[rSCAN] face-centered cubic Nb: electronic DOS in a window of about ±0.2 eV centered on the Fermi energy = 1.385 states/eV per atom
[PET-MAD-S 1.6 (machine-learned potential)] Hf6CN5 [No. 164]: ΔHf = -1.80 eV/atom
[GFN1-xTB (tight binding)] Al5NP4 [No. 44]: bulk modulus K = 72 GPa
[LDA] Ga5PSb4 [No. 123], at p = 6 GPa: mean atomic volume = 19.0 Å³ per atom
[GGA-PBEsol] TiSi3O8 [No. 156]: mean atomic volume = 18.7 Å³ per atom
[LDA] LiCa2LuTi4O12 [No. 139], at p = 4 GPa: mean atomic volume = 10.7 Å³ per atom
[GGA-PBE] BaSrMgReO6 [No. 216]: electronic DOS in a window of about ±0.2 eV centered on the Fermi energy = 0.391 states/eV per atom, spin polarization near the Fermi level = 77.88 %, largest local magnetic moment (spin contribution) = 0.726 μ_B
[r²SCAN] Hf3ZrTi2N6 [P-1]: mean atomic volume = 11.0 Å³ per atom